First-principles data

Q: What does LDA give for tetragonal Sc4FePd (#123) (remark: doubtful: it includes the strain energy of another functional's geometry)?
A: The energy of formation is -0.34 eV/atom.

Q: What does HSE06 give for triclinic AlAsSSe3 (#1) (uniaxially strained by -0.8% along [010])?
A: The volume is 27.5 Å³/atom.

Task: estimate the PET-MAD-S 1.6 (machine-learned potential) result for tetragonal AuPd4 (#139) (remark: without LO-TO splitting).
Answer: top optical phonon 215 cm-1

Task: estimate the GAM result for cubic Sc2GeSe4 (#227).
Answer: lowest optical phonon at the zone centre (negative if imaginary) 70.43 cm⁻¹

Q: What does r2SCAN-L give for orthorhombic Pt2NiZn (#47) (ferromagnetic)?
A: The energy of formation is -0.31 eV/atom.

Task: estimate the r²SCAN result for monoclinic HfZr3Ni2Ge2Si2 (#8) (under 5 GPa pressure).
Answer: longest distance from Zr to its first shell of neighbours 3.400 Å and change in volume -2.894 %

Task: estimate the r2SCAN+rVV10 result for orthorhombic Sn4S3Se (#38) (under 6 GPa pressure).
Answer: lattice constant a 7.941 Å, lattice constant b 4.012 Å, lattice constant c 11.03 Å, density 6.142 g/cm³, mean distance to the nearest neighbour 2.597 Å and shortest distance from Se to its first shell of neighbours 2.683 Å

Q: What does HSE06 give for rhombohedral MgGa2SiO6 (#146)?
A: The onset of strong absorption (10 per μm) is 6.537 eV, the reflectance at 589 nm is 8.114 %, the refractive index at 589 nm is 1.797, the extinction coefficient at 589 nm is 0.000, the refractive index at 193 nm is 2.084 and the extinction coefficient at 193 nm is 0.133.

Task: estimate the HSE06+BSE result for rhombohedral LuGaB2O6 (#148) ((0001) plane strained biaxially by +3%, remaining dimensions unchanged) (remark: doubtful).
Answer: binding energy of the lowest direct exciton 0.842 eV, energy of the lowest bright exciton 5.696 eV and refractive index at 589 nm with excitons 1.936

Task: estimate the rSCAN result for Ba2GeTe3 (P-3m1) (remark: doubtful: it includes the strain energy of another functional's geometry).
Answer: energy of formation -1.27 eV/atom

Task: estimate the RPA@r2SCAN result for orthorhombic AlSb (aluminum antimonide) (#63) (remark: doubtful: it includes the strain energy of another functional's geometry).
Answer: energy of formation -0.06 eV/atom
Measurements on AlSb (F-43m) find a formation enthalpy of -50.2 kJ/mol.

Q: What does LDA give for InBi (P4/nmm) (+1% uniaxial strain along [110])?
A: The calculated band gap is 0.00 eV.